Computed values

Q: What does HSE06 hybrid DFT give for a N_O-Si_Al pair in theta-alumina (charge +1, spin 1/2, on the Al site with 4 O at a mean 1.77 Å and the O site with 3 Al at a mean 1.79 Å, about C1 symmetry, nucleus: Si with 3 O at 1.64 to 1.67 Å and 1 N at 1.72 Å, part of the defect, 1.72 Å from the atom with the most spin) (remark: the isotropic part lacks core polarization)?
A: The smallest-magnitude principal value of the ²⁹Si hyperfine tensor is 35.5 MHz, the ²⁹Si A-tensor principal component of second-largest magnitude is 36.5 MHz and the ²⁹Si principal hyperfine coupling constant of largest magnitude is 37.7 MHz.

Q: What does rev-vdW-DF2 give for atomic I adsorbed on Ni-terminated δ-Ni2Si(100) (axes b < a < c) precovered with 2.9 CH2CHCH2 per nm² (periodic surface cell of 1.05 square nanometres) (remark: the layer rearranges into a higher form than its reference, and a lower one may exist)?
A: The Bader charge on the adsorbate (net) is -0.31 e, the ΔΦ_ads is 0.19 eV and the ω_max of the adsorbate (harmonic) is 117 cm⁻¹.

Task: estimate the r²SCAN + T-matrix and Boltzmann transport result for the Cr_C defect in 4H-silicon carbide (4H, C_k site, neutral charge state, 2 unpaired e⁻, Cr displaced off the lattice site (interstitial adjacent to a vacancy), Nd = 1×10²⁰ cm⁻³, 300 K, single-mode relaxation-time approximation) (remark: this method missed its lab check; leaves out scattering by the defect's spin or reorientation).
Answer: 50% accumulation frequency of the lattice thermal conductivity 2.4 THz and phonon mean-free-path threshold below which 50% of heat conduction occurs 2200 nm

Task: estimate the PBE0-D3(BJ)//ωB97X-D3(BJ) result for the gas-phase dissociative electron attachment e⁻ + Ru(acac)2(cod) → Ru(acac)(cod)⁻ + acac (acac: acetylacetonato, cod: 1,5-cyclooctadiene) (remark: not checked against measurements).
Answer: thermodynamic energy threshold E_thr at 0 K 1.73 eV

Q: What does optB88-vdW//rev-vdW-DF2 give for the reaction hfac* + NH3* → Hhfac* + NH2* on Ir(100) (Hhfac: hexafluoroacetylacetone (enol), hfac: hexafluoroacetylacetonate) (remark: not checked against measurements)?
A: The ΔrE for separately adsorbed species is -0.17 eV.

Q: What does r2SCAN meta-GGA give for a Zr_Si-O_i pair in α-quartz silica (space group P3221, #154) (N↑ − N↓ equivalent to 1 μB at q = +1 and 0 μB at q = 0) (remark: it has rearranged away from the named sites; one vibration describes it poorly; such values missed their lab check)?
A: The effective phonon energy ħΩ in charge state +1, along the +1/0 configuration coordinate is 24 meV, the Huang–Rhys factor in charge state 0, starting from the geometry of charge state +1 is 99, the effective phonon energy ħΩ in charge state 0, along the +1/0 configuration coordinate is 26 meV and the luminescence band width at 0 K for capture of an electron by the defect with charge +1 is 0.51 eV.

Task: estimate the LAK on r²SCAN geometries result for an In atom (bonded to 5 O; 3.12 Å from the defect) at interstitial H (charge +1; as a hydroxyl; nearest metals Ga at 2.4 Å, Ga at 2.6 Å, In at 2.8 Å, In at 3.1 Å and Zn at 3.3 Å) in underdense amorphous InGaZnO4 of density 5.24 g/cm³ (remark: such values missed their lab check, which had only other elements; a learned potential made the glass; includes a lasting rearrangement of the glass).
Answer: indium-115 quadrupolar coupling C_Q 228 MHz

Q: What does ωB97M-V//ωB97X-D3(BJ) give for the protolysis reaction MoI4(g) + CH3CH(CH3)OH(g) → Mo(CH3CH(CH3)O)I3(g) + HI(g) (remark: this method missed its lab check on activation energies)?
A: The TS enthalpy relative to isolated reactants (triplet surface, T = 298 K) is 11.3 kJ mol⁻¹.

Q: What does r²SCAN+rVV10 give for the reaction Si-O + H2 → Si-H + H-O of one molecule with one Si-O bond in a-SiOₓ (x = 1.5, Si44O66 model) (one reaction site chosen for its low-lying saddle point, scissile bond 1.66 Å, target Si with a first shell of 2 O and 2 Si, leaving O shared by 2 Si at an angle of 147°) (remark: this method missed its lab check on reaction energies; the glass is a bond-switching model)?
A: The Gibbs energy of reaction ΔrG (25 °C, all partial pressures 1 bar) is 1.49 eV, the Gibbs energy of reaction ΔrG (400 °C, all partial pressures 1 bar) is 1.95 eV and the Gibbs energy of reaction ΔrG (900 °C, all partial pressures 1 bar) is 2.56 eV.

Q: What does PBE0-D3(BJ)/SMD//B3LYP-D4 give for the aqueous reaction H3PO4 + Si(OH)3(OSiF(OH)2) → Si(OH)3(OP(O)(OH)2) + SiF(OH)3 (undissociated molecules at 1 mol/L in pure water, no explicit solvent) (remark: checked against only a few measurements)?
A: The ΔrG(25 °C) is 9.2 kJ mol⁻¹.

Task: estimate the PBE0-D3(BJ)//ωB97X-D3(BJ) result for an intermediate of the gas-phase ligand exchange Co(Me-amd)2 + SiH2Cl2 → Co(Me-amd)Cl + SiH2ClN(C(CH3)(NCH3))(CH3) (quartet, with both the old and the new bonds; Me-amd: N,N'-dimethylacetamidinate) (remark: not checked against measurements).
Answer: enthalpy change from the free reactants at 298 K -50.8 kJ mol⁻¹

Task: estimate the r²SCAN+rVV10 result for the reaction Hf-N + H2 → Hf-H + H-N of one molecule with one Hf-N bond in amorphous phase of Hf2Si2O5N2 (r(Hf–N) = 2.05 Å, one bond chosen for a low product energy, attacked HfN_3O_3, leaving NSi_1Hf_2, angles to the bond 116° and 130°) (remark: a learned potential made the glass).
Answer: theoretical supercell bandgap at the Γ point prior to insertion of the molecule 3.23 eV and theoretical supercell band gap at Γ with the unreacted molecule nearby 3.19 eV

Q: What does RPBE//r²SCAN+rVV10 give for the removal of one surface atom as CF2(g) on diamond(111), with one H on each top C atom, after replacing 18.3 H per nm² by F (in-plane supercell area: 0.88 nm2) (remark: not checked against measurements; an upper bound)?
A: The E_rem, lowest value among the sites found, any ligands sourced from the surface is 6.00 eV.

Q: What does HSE06 on r²SCAN geometries give for an O atom (bonded to 2 Ga and 1 Zn; 3.09 Å from the defect) at interstitial H (charge +1; as a hydroxyl; nearest metals Zn at 2.3 Å, In at 2.6 Å, Ga at 2.8 Å, Zn at 2.9 Å and Ga at 2.9 Å) in amorphous In-Ga-Zn oxide (In:Ga:Zn = 1:3:2) (remark: such values missed their lab check; a learned potential made the glass; includes a lasting rearrangement of the glass; the sign means little, as η is near 1)?
A: The oxygen-17 quadrupolar coupling C_Q is -3.88 MHz.

Q: What does HSE06 + one-dimensional multiphonon theory give for a Pt_Si-F_i pair in c-silicon (N↑ − N↓ equivalent to 1 μB at q = 0 and 0 μB at q = -1, higher-lying local minimum at q = 0) (remark: from an extrapolated curve; other routes probably dominate; such values missed their lab check badly, and real capture can be far faster)?
A: The hole capture cross section by direct multiphonon emission at 150 K for the defect in charge state -1 is 4.2e-20 cm², the hole capture cross section by direct multiphonon emission at 450 K for the defect in charge state -1 is 6.8e-17 cm², the hole trapping coefficient at room temperature via direct multiphonon emission, trap charge state -1 prior to capture is 7.4e-11 cm³/s and the apparent activation energy Eσ for hole capture at charge -1, from the cross-section near 300 K is 0.18 eV.

Task: estimate the r2SCAN meta-GGA result for an In atom (with a share of the trapped electrons; neighbours O at 2.16, 2.19 and 2.28 Å; nearest metal In at 2.95 Å; 2.47 Å from the defect) at interstitial H (charge -1; as a hydroxyl; nearest metals Zn at 2.4 Å, In at 2.5 Å, In at 2.5 Å, Ga at 2.7 Å and Ga at 2.7 Å) in a-In–Ga–Zn–O with cation ratio In:Ga:Zn = 2:3:1 (remark: such values missed their lab check, which had only other elements; a learned potential made the glass; metals trap two of the electrons, and in HSE06 such forms are almost never as stable as charge +1).
Answer: indium-115 quadrupolar coupling C_Q -309 MHz and EFG asymmetry parameter η 0.61

Q: What does ωB97M-V/SMD//B3LYP-D4 give for In-Sb bond breaking by HBr(aq) in InSb modeled as an In(OH)2(H2O)-SbH2 cluster (3 additional explicit water molecules, 1 M preassociated etchant, incoming ligand binds to the metal first) (remark: this method missed its lab check; the metal has fewer neighbors than in many solids, so may react far more easily than its film; the metal may hold too few waters; ωB97M-V's barriers on metals are below measured ones)?
A: The gas-phase electronic contribution to the activation free energy at 25 °C is 180.1 kJ mol⁻¹, the continuum solvation contribution to ΔG‡ at 25 °C is -41.4 kJ mol⁻¹, the ZPE contribution to ΔG‡ at 25 °C is -12.3 kJ mol⁻¹, the thermal enthalpy term in the activation free energy at 25 °C is -3.9 kJ mol⁻¹ and the contribution of the entropy of activation to ΔG‡ at 25 °C (−TΔS‡) is 10.7 kJ mol⁻¹.

Q: What does r2SCAN meta-GGA give for a Ge_Y-Hf_Y pair in cubic yttrium oxide (space group Ia-3, #206) (net charge -2, on 6-fold Y (Y–O distance 2.28 Å) and 6-fold Y (Y–O distances 2.25 to 2.33 Å) sites) (remark: such values missed their lab check)?
A: The initial-state shift in O 1s core-electron binding energy (ΔCEBE) from its perfect-crystal value, for a single atom 3.9 Å from the defect center is -1.30 eV, the initial-state shift in O 1s core-electron binding energy (ΔCEBE) from its perfect-crystal value, for a single atom 4.0 Å from the defect center is -0.22 eV and the initial-state shift in O 1s core-electron binding energy (ΔCEBE) from its perfect-crystal value, for a single atom 4.7 Å from the defect center is -0.63 eV.

Task: estimate the r²SCAN molecular dynamics result for the recoil ejection of HfS from the surface of HfO2(-111) (monoclinic phase), bare surface modified by O → S exchange at 6.9 nm⁻² (kick along the outward normal to the group HfS as a whole with ligands that it shared with its neighbours, which has 4 Hf-S and 1 S-Hf bonds to the surface and whose Hf lies 1.21 Å below the highest atom, 1.31 nm² cell at 0 K, one trajectory after a recoil of 16.34 eV, the departing fragment being the kicked atoms with any ligands that hung on them, less any that have broken away).
Answer: restoring force acting on the outgoing fragment, t = 120.43 fs 4.14 eV/Å, restoring force acting on the outgoing fragment, t = 147.43 fs 1.95 eV/Å, restoring force acting on the outgoing fragment, t = 183.43 fs 1.84 eV/Å, restoring force acting on the outgoing fragment, t = 234.12 fs 0.37 eV/Å, restoring force acting on the outgoing fragment, t = 297.11 fs 0.69 eV/Å and restoring force acting on the outgoing fragment, t = 360.11 fs -0.21 eV/Å

Task: estimate the r²SCAN+rVV10 result for polar orthorhombic (Pca21) Hf0.5Zr0.5O2 with Ca on 6.25% of the cation sites and compensating vacancies on 3.12% of the O sites (clamped to the polar phase's (001) plane at 0% biaxial strain, in its own lowest orientation, one quasi-random Hf15Zr15Ca2O62 cell).
Answer: average Bader charge per Ca atom 1.58 e, average Bader charge per Hf atom 2.72 e, average Bader charge per Zr atom 2.68 e and average Bader charge per O atom -1.36 e

Task: estimate the LDA on r²SCAN+rVV10 geometries result for Y(Hf) substitutional point defect at the 180° domain wall with (010) wall plane in FE orthorhombic Pca2_1 HfO2 (tetragonal-preserving, in-register wall, -2% biaxial strain normal to the polar direction, q=-1, defect at (0, 0, 0) in non-polar parent coordinates, wall area per defect 52 Å²) (remark: not checked against measurements; uncorrected for its images' field, which can attract the wall).
Answer: energy difference between the two domains (absolute value) 0.000 eV

Q: What does r²SCAN+rVV10 give for a 6-atom Co cluster on bare hexagonal La2O3(0001) (lowest flat-lying form)?
A: The shortest intracluster Co–Co distance is 2.29 Å, the nearest-neighbor distance to a surface O atom is 1.93 Å, the Σq_Bader over the cluster atoms is 0.44 e, the cluster-projected net spin moment, Hirshfeld scheme is 11.9 μ_B and the E_adh (vs. isolated cluster at its as-adsorbed geometry, positive if bound) is 6.86 eV.

Task: estimate the HISS result for an N dangling bond (backed by three Ga) near the interface of SiO2 on the polar faces of GaN (0.8 Å into the GaN from interface 2, the N face, (000-1), of GaN against SiO2, total charge 0, reaction: N-H + H′2 → N-H′ + HH′) (remark: one path at one site in one model; not checked against measurements).
Answer: E_rel of the initial state (ref. charge-neutral passivated site alone and free H2) -0.01 eV, ΔETS relative to a lone neutral passivated DB and H2 gas 2.45 eV and product-state energy referenced to the isolated neutral passivated defect and gaseous H2 -0.01 eV

Task: estimate the rev-vdW-DF2 result for the heterogeneous reaction TiF4(gas) + 6 SiH3Cl(gas) → TiSi2(solid) + SiF4(gas) + 3 SiCl2(gas) + 9 H2(gas) (remark: this method missed its lab check, putting depositions too far uphill).
Answer: E_elec(products) − E_elec(reactants) 2.41 eV, Gibbs free energy of reaction at 200 °C and 1 bar partial pressure of each gas -1.09 eV, Gibbs free energy of reaction at 300 °C and 1 bar partial pressure of each gas -1.74 eV and Gibbs free energy of reaction at 400 °C and 1 bar partial pressure of each gas -2.39 eV

Q: What does a mean-field microkinetic model on rev-vdW-DF2 (worse than guessing on published processes) give for thermal ALD of W on W(110) from WCl5, then NH3, then H2 (doses: 10 Pa for 2 s then 100 Pa for 10 s then 100 Pa for 10 s, with 5 s purges) (remark: this model missed its lab check; depends on steps whose barriers are unknown; saturation is unsure, as dense layers rebuild the surface; the precursor may go on decomposing, so the real window may end far lower; the film may be impure; by-products leave only because the model's crowding weakens their binding)?
A: The bottom of the ALD process temperature window, scan of 50–400 °C is 375 °C and the ALD window upper limit (scan range 50–400 °C) is 400 °C.

Task: estimate the transition-state theory on PBEsol with r²SCAN+rVV10's prefactor result for Sb adatom at a close-packed Ag(100) step (remark: the same calculation in r2SCAN+rVV10 missed its lab check on barriers).
Answer: terrace diffusion hop rate per path at 25 °C 0.037 s⁻¹, terrace diffusion hop rate per path at 100 °C 22 s⁻¹, terrace diffusion hop rate per path at 250 °C 31000 s⁻¹ and terrace diffusion hop rate per path at 400 °C 1.8e+06 s⁻¹

Q: What does HSE06 hybrid DFT give for a Sr_Hf-Ti_Hf pair in ordered Hf0.5Zr0.5O2 (space group Pc, #7) (polar orthorhombic phase, Hf and Zr in alternate (001) planes, charge -1, spin 1/2, about C1 symmetry, nucleus: Zr with 7 O at 2.02 to 2.40 Å, 2.1 Å from the atom with the most spin) (remark: this charge is never the stable one; the isotropic part is numerically unsure by about 3 MHz; the isotropic part lacks core polarization)?
A: The ⁹¹Zr hyperfine interaction tensor eigenvalue closest to zero is 13.7 MHz, the ⁹¹Zr hyperfine interaction tensor eigenvalue of second-largest magnitude is 14.6 MHz and the ⁹¹Zr principal hyperfine coupling constant of largest magnitude is 16.7 MHz.

Q: What does r²SCAN+rVV10 give for Fe_5 on 2D hexagonal BN (monolayer) (unreacted with the surface) (remark: this method missed its lab check)?
A: The flat-lying to heaped or upright conversion energy is -1.27 eV.

Task: estimate the r²SCAN on r²SCAN+rVV10 geometries result for 2H-WSe2 (P63/mmc) with Zr on 4.17% of the W sites (6.7×10²⁰ cm⁻³) (bulk layered crystal, periodic array of neutral dopants, at the undoped r2SCAN+rVV10 lattice, no spin-orbit coupling) (remark: not checked against measurements; one dopant per cell can't show mixed charge states).
Answer: number of free holes contributed by each dopant atom 2

Q: What does HSE06 on r²SCAN geometries give for an In atom (bonded to 5 O; 3.80 Å from the defect) at an O vacancy holding one H (charge -1; as H on metal; the missing O was bonded to 1 In and 3 Zn; nearest metals In at 1.6 Å, Zn at 2.0 Å, Zn at 2.0 Å, Zn at 2.2 Å and Zn at 3.1 Å) in a-In–Ga–Zn–O with cation ratio In:Ga:Zn = 2:1:3 (remark: such values missed their lab check, which had only other elements; a learned potential made the glass; it may ionize in a larger cell; metals trap two of the electrons, and in HSE06 such forms are almost never as stable as charge +1)?
A: The indium-115 quadrupolar coupling C_Q is -237 MHz.

Task: estimate the r²SCAN+rVV10 result for one Cl atom on free-standing graphene with a divacancy whose 4 rim atoms are replaced by N and O in turn (at the transition state for passing through) (remark: bonds of the sheet break open).
Answer: total m_spin 0.99 μ_B

Task: estimate the r2SCAN meta-GGA result for a Zn atom (bonded to 4 O; 3.85 Å from the defect) at an O vacancy holding one H (charge +1; as H on metal; the missing O was bonded to 2 In and 1 Ga; nearest metals Ga at 1.9 Å, In at 2.3 Å, In at 2.3 Å, Zn at 3.0 Å and In at 3.7 Å) in a-In–Ga–Zn–O with cation ratio In:Ga:Zn = 1:2:1 (remark: not checked against measurements; a learned potential made the glass; without the cell's charged background, about 0.2 eV higher per unit of positive charge; with the core hole its sign may differ).
Answer: initial-state contribution to the Zn 1s binding energy shift from the average over Zn atoms in the defect-free film -0.11 eV and initial-state chemical shift of the Zn 1s XPS binding energy from the same atom's defect-free value 0.07 eV